Computed values

According to HSE, the W–Sc complex (W_Hf–Sc_Hf) in monoclinic HfO2 (charge state +2, total spin 1/2, approximate point group C1) has a net unpaired spin on all hafnium atoms combined of -0.03 electrons, a net unpaired spin on all oxygen atoms combined of 1.04 electrons, a net unpaired spin on all scandium atoms combined of -0.01 electrons and a net unpaired spin on all tungsten atoms combined of 0.00 electrons.